DFT results

Calculations on HfH2Se2 [C2/m] with DFT (LDA) (remark: doubtful) yield an electron effective mass of 0.49 mₑ.
With TM, we obtain for the point defect Cd(Al) (site 2 of 6) in GaAl₆NP₆ [Cm] (substitution level 1/18) (remark: doubtful: it includes the strain energy of another functional's geometry) an energy of substitution of 2.12 eV.
Calculations on the neutral point defect Sc(Au) in ScPdAuAg [I4̄m2] (32-atom cell, chemical potentials of the pure elements) with hybrid DFT (HSE06) (remark: doubtful: it includes the strain energy of another functional's geometry) yield a formation energy of 0.78 eV.
Calculations on a (001) slab of cerium antimonide (CeSb) [Fm3̄m] (9.4 Å slab) with PBEsol+SOC yield a density of states within about 0.2 eV of the Fermi energy of 4.623 states/eV per atom, a maximum spin magnetic moment on a single atom of 0.710 μB and a largest magnitude of the atomic orbital moment μL of 0.764 μB.
Calculations on Ir2CuZn [P4mm] with DFT-PBEsol (remark: without LO-TO splitting) yield an ω_max(Γ) of 229 1/cm.
Calculations on Ca₂SnS₃O [Pmc2₁] with DFT-PBEsol yield an electron effective mass of 0.29 mₑ.
Calculations on Mg₄Au₅Al [P4/mmm] with HISS yield a density of states within about 0.2 eV of the Fermi energy of 0.210 states/eV per atom.
Calculations on the point defect Br(B) in AlB2-type niobium diboride (Br doping level: 25%) with DFT (r2SCAN) yield a unit cell dimension a of 3.221 Å, a c-axis length of 4.522 Å, an average distance from the impurity site to the 3 nearest atoms of 2.688 Å and a relative change in mean atomic volume of 46.73 %.
With r²SCAN+rVV10, we obtain for Ni substituting for Pt in TaPt [P4/nmm] (1 in 16) an energy of substitution of 0.93 eV.
With PET-OMat-S (machine-learned potential), we obtain for TiRhPtCu [P-1] a B0 of 202 GPa.
With DFT-PBEsol, we obtain for the point defect Cd(Ga) in YPdGa₂ [Cmcm] (substitution level 1/16) an energy of substitution of 0.83 eV.
With hybrid DFT (HSE06), we obtain for the CaSn₂Te₃ (101̄0) surface [P3̄m1] (7.7 Å slab) an IP of 5.04 eV.